formula & space group & case & functional & result \\
\hline
MoReSSe3 & P3m1 & - & DFT (r2SCAN) & near-Fermi-level density of states (DOS, window half-width ≈ 0.2 eV) 0.567 states/eV per atom \\
As2Hf3PRu3 & P-6 & - & DFT (PBE) & near-Fermi-level density of states (DOS, window half-width ≈ 0.2 eV) 0.550 states/eV per atom \\
CN2V3 & R32 & on the lattice of Nb3CN2 & DFT (PBE) & near-Fermi-level density of states (DOS, window half-width ≈ 0.2 eV) 0.845 states/eV per atom \\
Zr3Cd & Pm-3m & on the lattice of Zr3Al & DFT (r2SCAN) & near-Fermi-level density of states (DOS, window half-width ≈ 0.2 eV) 0.828 states/eV per atom; mean Fermi velocity ⟨vF⟩ 3.130 10⁵ m/s \\